CaZn$_2$Sb$_2$ in Amm2, Sn substitutional on Sb (8-fold site), 1/12 substitution by DFT-PBEsol → substitution energy 0.5 eV
Ba$_2$Y$_2$Ge$_2$O in I4/mmm, P substitutional on O, 1/5 substitution by hybrid DFT (HSE06) → substitution energy 4.4 eV
Sr$_2$Zn$_2$As$_3$ in C2/m, Ag substitutional on Zn (site 1 of 2), 1/12 substitution by hybrid DFT (HSE06) → substitution energy 0.9 eV
Mg$_3$Sc$_3$CuGe$_2$ in P31m, Sb substitutional on Ge, 1/6 substitution by hybrid DFT (HSE06) (remark: doubtful: it includes the strain energy of another functional's geometry) → substitution energy 0.1 eV
SrIr$_5$Zn$_7$ in C2, Ga substitutional on Zn (next to 4 Ir and 6 Zn), 1/14 substitution by DFT-PBEsol → substitution energy -0.4 eV
Hf3TiS2Se6 in P3m1, Bi substituting for Se (site 4 of 6), 1 in 18 by r2SCAN+D3(BJ)-ATM+SOC (remark: doubtful: it includes the strain energy of another functional's geometry) → substitution energy 2.9 eV
SnSe$_2$, P substitutional on Se in a sheet, 1/24 substitution by hybrid DFT (HSE06) (remark: doubtful: it includes the strain energy of another functional's geometry) → substitution energy 2.4 eV
BaCa2Mg2In2 in R-3m, Pb substituting for In, 1 in 8 by vdW-DF-C09 (remark: doubtful: it includes the strain energy of another functional's geometry) → substitution energy -0.5 eV
K$_2$LaYO$_4$ in P2/m, Sr substitutional on K (site 2 of 2), 1/8 substitution by PET-MAD-S 1.6 (machine-learned potential) → substitution energy -1.1 eV
2H-AgNiO$_2$ in P6$_3$/mmc, Co substitutional on Ag, 1/8 substitution by DFT (r2SCAN) (remark: doubtful: the run may have ended in a false, metastable or unconverged electronic or spin state) → substitution energy 0.1 eV
Y$_3$Rh$_2$NiIn$_3$ in P31m, Sc substitutional on Y, 1/9 substitution by rev-vdW-DF2 (remark: doubtful: it includes the strain energy of another functional's geometry) → substitution energy 0.3 eV
Ag$_4$Zn in C2/m, Cu substitutional on Ag, 1/24 substitution by DFT (r2SCAN) → substitution energy 0.3 eV
C54 RuAl$_2$, Se substitutional on Ru, 1/8 substitution by PET-OMat-S (machine-learned potential) → substitution energy 4.0 eV
Ba$_2$IrCuO$_6$ in Fm$\bar{3}$m, Co substitutional on Cu, 1/4 substitution by DFT (r2SCAN) (remark: doubtful: the run may have ended in a false, metastable or unconverged electronic or spin state) → substitution energy -1.4 eV
PtPd$_2$Al in I4/mcm, Ag substitutional on Pt, 1/8 substitution by hybrid DFT (HSE06) → substitution energy 0.6 eV
VPd$_4$Ni$_3$Ge$_4$ in P$\bar{4}$m2, Al substitutional on Ni (site 3 of 3), 1/12 substitution by DFT-PBEsol → substitution energy 1.1 eV